Q: What does optB88-vdW give for Ba2I3Br (space group P-3m1)?
A: The hole eff. mass (directional harmonic avg.) is 0.728 m0.

Task: estimate the PET-MAD-S 1.6 (machine-learned potential) result for Zn4La4SiGe3 (space group C2).
Answer: E_f -0.74 eV/atom

Task: estimate the DD-r2SCANH result for the silver scandium aluminum selenide AgSc4AlSe8 (space group P-42m) (remark: doubtful: the step to a band edge, which was taken from another method's bands, may not hold here).
Answer: calculated Eg 2.93 eV

Task: estimate the DFT-r2SCAN result for Bi4CaO6Br2 (space group I4/mmm).
Answer: calculated Eg 0.00 eV

Task: estimate the rSCAN result for ε-diindium trisulfide.
Answer: calculated lowest direct bandgap 1.208 eV
Measurements on In2S3 (β, tetragonal, spinel type, I41/amd) find a smallest direct gap of 2.03 eV.

Q: What does DFT-PBEsol give for the Ta-V-Co compound Ta3VCo2 (space group Fmm2) (+0.5% uniaxial strain along [001])?
A: The density of states within about 0.2 eV of the Fermi energy is 0.910 states/eV per atom, the total energy per atom referenced to zero strain is 0.230 meV atom⁻¹ and the stress along the uniaxial loading direction (positive for tension) is 0.978 GPa.

Q: What does DFT-PBEsol give for CuBSSe (space group Cc) (at 16 GPa)?
A: The hole eff. mass (directional harmonic avg.) is 0.318 m0.

Q: What does DFT-PBEsol give for Mg2V2O7 (space group P-1) (+3% biaxial strain in the (001) plane, other dimensions held)?
A: The total energy per atom referenced to zero strain is 13.44 meV atom⁻¹ and the mean in-plane normal stress in the tension-positive convention is 5.401 GPa.

Task: estimate the SevenNet-l3i5+D3(BJ) (machine-learned potential) result for Ag4TeF2 (space group I4/mmm).
Answer: softest optical mode frequency at q = 0 (negative if unstable) -73.73 cm-1

Task: estimate the HSE12s result for CrAl12 (space group Im-3).
Answer: calculated Eg 0.00 eV

Task: estimate the BEEF-vdW result for SrCaPtCuAl4 (space group C2) (C2 order) (remark: doubtful: it includes the strain energy of another functional's geometry).
Answer: relative energy E_rel (reference: Amm2 ordering) 3.363 meV atom⁻¹

Task: estimate the revTPSS result for Ti3C2N (space group Immm) (at 6 GPa).
Answer: density of states within about 0.2 eV of the Fermi energy 0.255 states/eV per atom

Q: What does PET-OMAD-S (machine-learned potential) give for GeSnSTe (space group P21/m)?
A: The V/N is 24.8 A^3/atom.

Task: estimate the SG4 result for VMo3 (space group Fm-3m).
Answer: K0 263 GPa

Q: What does BEEF-vdW give for CaPb2Hf3O9 (space group Cmmm)?
A: The V/N is 14.2 A^3/atom.

Task: estimate the DFT-HSE06 result for the Mn-Fe-Pt-Ni compound MnFePtNi5 (space group Amm2) (+2% uniaxial strain along [100]).
Answer: calculated Eg 0.00 eV

Q: What does r2SCAN+D3(BJ)-ATM give for C8H6N2S6 (space group P21/c) (at 1.5 GPa)?
A: The hole eff. mass (directional harmonic avg.) is 0.943 m0.

Task: estimate the DFT-PBEsol result for ZnHg4Se4Te (space group Imm2) (+2% biaxial strain in the (001) plane).
Answer: V/N 29.0 A^3/atom

Task: estimate the PET-MAD-S 1.6 (machine-learned potential) result for the palladium gallium bromide PdGaBr6 (space group P-1) (remark: doubtful).
Answer: V/N 25.9 A^3/atom

Q: What does DFT-PBEsol give for KCsSF6 (space group P312)?
A: The calculated Eg is 4.04 eV.

Task: estimate the PET-OMat-S (machine-learned potential) result for the niobium vanadium cobalt silicide NbV3Co4Si4 (space group Pm).
Answer: E_f -0.62 eV/atom

Task: estimate the AM05 result for Ge2HgS2Te (space group P-3m1) (at 3 GPa).
Answer: V/N 21.0 A^3/atom

Q: What does r2SCAN+D3(BJ) give for PoPBr (space group P3m1)?
A: The E_f is -0.13 eV/atom.

Task: estimate the rSCAN result for GaHgSbTe (space group R3m).
Answer: V/N 32.0 A^3/atom

Q: What does PET-OMat-S (machine-learned potential) give for the iron nickel zinc nitride Fe2NiZnN (space group P4/mmm)?
A: The elastic stiffness constant C44 is 63.95 GPa, the Poisson's ratio (Voigt–Reuss–Hill average) is 0.293, the polycrystalline longitudinal sound velocity is 5.751 km/s, the transverse wave speed cT in a polycrystalline solid is 3.112 km/s and the Debye characteristic temperature from elastic data is 466.6 K.

Q: What does SCAN+rVV10 give for LaSb (lanthanum monoantimonide) (space group P4/mmm) (remark: doubtful)?
A: The density of states within about 0.2 eV of the Fermi energy is 0.399 states/eV per atom and the avg. Fermi velocity vF is 3.874 10⁵ m/s.

Q: What does DFT-PBEsol give for the Cr-Al compound Cr4Al11 (space group P-1) (+1.2% uniaxial strain along [100])?
A: The net spin moment is 0.27 μB/atom.

Task: estimate the DFT-PBEsol result for the Sc-Os-Au compound Sc2OsAu (space group P4/mmm).
Answer: E_f -0.67 eV/atom

Task: estimate the HSE12s result for ScB4N5 (space group Imm2).
Answer: calculated lowest direct bandgap 1.292 eV and median energy of optical excitations 9.569 eV

Q: What does B3LYP give for SrS3 (strontium trisulfide) (space group Aea2) (-2.4% biaxial strain in the (001) plane)?
A: The calculated lowest direct bandgap is 2.661 eV.

Q: What does PET-OMat-S (machine-learned potential) give for the Mn-Co-Pd compound Mn2CoPd (space group P4/mmm)?
A: The E_f is -0.05 eV/atom.

Q: What does DFT-PBEsol give for ZnPb3SSe3 (space group Cm)?
A: The K0 is 31 GPa.